Within r2SCAN, AgPt$_4$Sr(100) surface (F$\bar{4}$3m) (top layer 2 Pt, then Sr and, on the other side, top layer Ag, then 2 Pt) is found to have a mean specific surface energy of 1.45 J m⁻² and a tensile surface stress averaged over both faces and all in-plane directions of 1.1 N/m.
Within r2SCAN, Mg$_2$NbRh$_3$(0001) surface (P$\bar{3}$m1) (top layer Rh, then Mg and, on the other side, top layer Mg, then Rh) is found to have a mean specific surface energy of 1.87 J m⁻² and a tensile surface stress averaged over both faces and all in-plane directions of 1.0 N/m.
Within r2SCAN, B$_{12}$U(111) surface (Fm$\bar{3}$m) (top layer 6 B, then 3 B and, on the other side, top layer 3 B, then U) is found to have a mean specific surface energy of 3.18 J m⁻² and a tensile surface stress averaged over both faces and all in-plane directions of 0.7 N/m.
Within r2SCAN+rVV10, As$_4$Cd$_2$GeSn(110) surface (I$\bar{4}$) (top layer As, then CdSn and, on the other side, top layer CdGeAs$_2$, then As) is found to have a mean specific surface energy of 0.70 J m⁻² and a tensile surface stress averaged over both faces and all in-plane directions of 0.7 N/m.
Within r2SCAN, Ag$_2$AlSc(111) surface (Fm$\bar{3}$m) (top layer Sc, then Ag and, on the other side, top layer Ag, then Al) is found to have a mean specific surface energy of 1.37 J m⁻² and a tensile surface stress averaged over both faces and all in-plane directions of 2.1 N/m.
Within r2SCAN+rVV10, SbSc$_4$Te$_3$(101) surface (I4/mmm) (top layer ScTe, then ScTe and ScSb and, on the other side, top layer ScTe, then ScSb) is found to have a mean specific surface energy of 0.78 J m⁻² and a tensile surface stress averaged over both faces and all in-plane directions of 1.0 N/m.
Within r2SCAN, B$_6$C(10$\bar{1}$1) surface (R$\bar{3}$m) (top layer 4 B, then 2 B and, on the other side, top layer 2 B, then 2 B and C) is found to have a mean specific surface energy of 3.44 J m⁻² and a tensile surface stress averaged over both faces and all in-plane directions of -0.3 N/m.
Bi$_2$MgS$_4$(001) surface (C2/m) (top layer S, then Bi) was studied in r2SCAN, where its mean specific surface energy equals 0.17 J m⁻² and its tensile surface stress averaged over both faces and all in-plane directions equals 0.0 N/m.
Within r2SCAN, AgBaSn$_3$(001) surface (I4mm) (top layer Ba, then Sn and, on the other side, top layer Ag, then 2 Sn) is found to have a mean specific surface energy of 0.62 J m⁻² and a tensile surface stress averaged over both faces and all in-plane directions of 0.0 N/m.
perovskite F$_3$KNi(210) surface (top layer KF, then NiF$_2$ and, on the other side, top layer NiF$_2$, then KF) was studied in r2SCAN+U, where its mean specific surface energy equals 0.93 J m⁻², its filled surface-state level above E$_v$ equals 0.84 eV, its unoccupied surface-state depth (E$_c$ − E$_{ss}$) equals 1.76 eV and its tensile surface stress averaged over both faces and all in-plane directions equals 0.2 N/m.
AgGaSSe(110) surface (Cc) (top layer Ag, then Se and, on the other side, top layer Se, then Ga) was studied in r2SCAN, where its mean specific surface energy equals 0.39 J m⁻² and its tensile surface stress averaged over both faces and all in-plane directions equals 0.1 N/m.
the TmNi4Cd(110) surface (F-43m) (terminated by 2 Ni, with TmNi2Cd beneath and, on the other side, TmNi2Cd-terminated, with 2 Ni beneath) was studied in r2SCAN, where its mean specific surface energy equals 1.99 J m⁻² and its tensile surface stress averaged over both faces and all in-plane directions equals 1.3 N/m.
AsCuO$_3$(10$\bar{1}$1) surface (R$\bar{3}$) (top layer O, then As and, on the other side, top layer Cu, then O) was studied in r2SCAN, where its mean specific surface energy equals 0.31 J m⁻² and its tensile surface stress averaged over both faces and all in-plane directions equals 0.4 N/m.
Within r2SCAN, the (101) surface of YPd2GeSi (I4mm) (ending in Pd over Ge and, on the other side, ending in Y over Pd) is found to have a mean specific surface energy of 1.52 J m⁻² and a tensile surface stress averaged over both faces and all in-plane directions of 1.0 N/m.
Within r2SCAN, the (10-11) surface of β-YAl3 (R-3m) (ending in Y over Al and, on the other side, ending in YAl over Y) is found to have a mean specific surface energy of 1.28 J m⁻² and a tensile surface stress averaged over both faces and all in-plane directions of 0.9 N/m.
CaGe$_2$Ru$_2$(001) surface (I4/mmm) (top layer Ge, then 2 Ru and, on the other side, top layer Ca, then Ge) was studied in r2SCAN, where its mean specific surface energy equals 1.18 J m⁻² and its tensile surface stress averaged over both faces and all in-plane directions equals 0.0 N/m.
MnNiP$_2$Sr(101) surface (I$\bar{4}$m2) (top layer half a plane of Sr, then Mn and, on the other side, top layer half a plane of Sr, then Ni) was studied in r2SCAN, where its mean specific surface energy equals 1.09 J m⁻² and its tensile surface stress averaged over both faces and all in-plane directions equals 0.3 N/m.
Within r2SCAN, C$_5$Hf$_8$N$_3$(10$\bar{1}$1) surface (R$\bar{3}$m) (top layer half a plane of Hf, then C$_3$N and, on the other side, top layer half a plane of Hf, then C$_2$N$_2$) is found to have a mean specific surface energy of 3.63 J m⁻² and a tensile surface stress averaged over both faces and all in-plane directions of 0.0 N/m.
Within r2SCAN, BaPt$_2$S$_3$(001) surface (P4$_1$2$_1$2) (top layer BaS$_2$ (out of BaS$_3$), then 2 Pt and, on the other side, top layer S (out of BaS$_3$), then 2 Pt) is found to have a mean specific surface energy of 0.99 J m⁻² and a tensile surface stress averaged over both faces and all in-plane directions of 0.8 N/m.
Within r2SCAN, the (101) surface of Ag4TeSe5 (I4/m) (ending in Se over Ag and Se and, on the other side, ending in Ag over Se, Ag and Se) is found to have a mean specific surface energy of 0.41 J m⁻² and a tensile surface stress averaged over both faces and all in-plane directions of 0.2 N/m.
CdHg$_3$Te$_4$(100) surface (Pmn2$_1$) (top layer HgCdTe$_2$, then Hg$_2$Te$_2$ and, on the other side, top layer Hg$_2$Te$_2$, then HgCdTe$_2$) was studied in r2SCAN+rVV10, where its mean specific surface energy equals 0.25 J m⁻² and its tensile surface stress averaged over both faces and all in-plane directions equals 0.2 N/m.
Within r2SCAN, AlCr$_4$Se$_8$(111) surface (F$\bar{4}$3m) (top layer Cr, then 3 Se and, on the other side, top layer Al, then 4 Se) is found to have a mean specific surface energy of 0.52 J m⁻² and a tensile surface stress averaged over both faces and all in-plane directions of 0.5 N/m.
HgIn(10$\bar{1}$1) surface (R$\bar{3}$m) (top layer In, then Hg and, on the other side, top layer Hg, then In) was studied in r2SCAN, where its mean specific surface energy equals 0.45 J m⁻² and its tensile surface stress averaged over both faces and all in-plane directions equals 0.2 N/m.
Within r2SCAN, the (010) surface of Cu2CdSnSe3S (Cm) (ending in Cu2Se2 over CdSnSeS and, on the other side, ending in CdSnSeS over Cu2Se2) is found to have a mean specific surface energy of 0.46 J m⁻² and a tensile surface stress averaged over both faces and all in-plane directions of 0.6 N/m.
The (001) surface of Y7ScO12 (C2/c) (ending in Y over Y2O6 and, on the other side, ending in YO2 over YScO2) was studied in r2SCAN, where its mean specific surface energy equals 1.34 J m⁻², its filled surface-state level above E$_v$ equals 0.39 eV, its unoccupied surface-state depth (E$_c$ − E$_{ss}$) equals 0.76 eV and its tensile surface stress averaged over both faces and all in-plane directions equals 0.3 N/m.
BiLa$_2$Ni(100) surface (Pnma) (top layer Ni, then La and, on the other side, top layer Bi, then La) was studied in r2SCAN+rVV10, where its mean specific surface energy equals 0.98 J m⁻² and its tensile surface stress averaged over both faces and all in-plane directions equals 0.9 N/m.
The (100) surface of Y3Ni6Ga2 (Im-3m) (ending in Y4Ni4 over 4 Ni and, on the other side, ending in 4 Ni over Y) was studied in r2SCAN, where its mean specific surface energy equals 1.63 J m⁻² and its tensile surface stress averaged over both faces and all in-plane directions equals 1.2 N/m.
B$_2$CRh$_2$Sm(001) surface (I4/mmm) (top layer SmC, then B and, on the other side, top layer B, then 2 Rh) was studied in r2SCAN, where its mean specific surface energy equals 1.99 J m⁻² and its tensile surface stress averaged over both faces and all in-plane directions equals 1.4 N/m.
Within r2SCAN, AlCo$_2$GaIr$_2$Ti$_2$(101) surface (P$\bar{4}$m2) (top layer half a plane of Co, then GaAl and, on the other side, top layer half a plane of Co, then 2 Ti) is found to have a mean specific surface energy of 2.45 J m⁻² and a tensile surface stress averaged over both faces and all in-plane directions of 1.7 N/m.
Within r2SCAN, AuGdIn(11$\bar{2}$1) surface (P$\bar{6}$2m) (top layer AuIn, then Gd and, on the other side, top layer 2 Au, then 2 Gd) is found to have a mean specific surface energy of 1.05 J m⁻² and a tensile surface stress averaged over both faces and all in-plane directions of 1.2 N/m.
CGaZr$_3$(001) surface (Cmcm) (top layer ZrGa, then Zr and, on the other side, top layer Zr, then C) was studied in r2SCAN, where its mean specific surface energy equals 2.04 J m⁻² and its tensile surface stress averaged over both faces and all in-plane directions equals 2.5 N/m.
BCa$_2$Pt$_6$(100) surface (Fm$\bar{3}$m) (top layer Ca$_2$Pt$_2$, then Pt$_4$B and, on the other side, top layer Pt$_4$B, then Ca$_2$Pt$_2$) was studied in r2SCAN, where its mean specific surface energy equals 1.75 J m⁻² and its tensile surface stress averaged over both faces and all in-plane directions equals 2.4 N/m.